First-principles data

Crystal & Symmetry & Method & Remark & Directionally averaged hole effective mass (harmonic mean) [mₑ] \\
\hline
CsLuSSe & No. 160 & MS-B86bl & doubtful & 0.570 \\